First-principles data

r2SCAN+rVV10 on rev-vdW-DF2 geometries predicts that an ordered monolayer of the carboxylic acid C9H18O2 (R-COOH → RCOO* + H*, R = octyl, H* on a surface anion) on pristine m-ZrO2(001) (3.73 × 10¹⁴ molecules/cm², 1 per cell) (remark: not checked against measurements; the surface may rebuild to a lower form; includes a rearrangement of the surface) has a reaction energy per molecule relative to the uncoated surface and gas-phase molecules (negative = favorable) of -3.09 eV.
BEEF-vdW on rev-vdW-DF2 geometries predicts that an ordered monolayer of the phosphonic acid C11H26NO3P (R-PO(OH)2 → RPO3H* + ½ H2, R = 11-aminoundecyl) on (100) face of bare copper (4.51 × 10¹⁴ molecules/cm², 2 per cell) (remark: not checked against measurements) has a reaction energy per molecule relative to the uncoated surface and gas-phase molecules (negative = favorable) of -2.01 eV and a work function Φ of the uncoated substrate of 4.73 eV.
r2SCAN+rVV10 on rev-vdW-DF2 geometries predicts that an ordered monolayer of the thiol C11H22S (R-SH → RS* + ½ H2, R = undec-10-enyl) on bare Rh(111) (5.36 molecules per nm², 1 per cell) (remark: not checked against measurements) has a reaction energy per molecule relative to the uncoated surface and gas-phase molecules (negative = favorable) of -2.79 eV and a work function Φ of the uncoated substrate of 5.25 eV.
BEEF-vdW on rev-vdW-DF2 geometries predicts that an ordered monolayer of the thiol C11H24OS (R-SH → RS* + ½ H2, R = 11-hydroxyundecyl) on bare NiAl(110) (4.33 molecules per nm², 1 per cell) (remark: not checked against measurements) has a reaction energy per molecule relative to the uncoated surface and gas-phase molecules (negative = favorable) of -1.48 eV and a work function Φ of the uncoated substrate of 4.93 eV.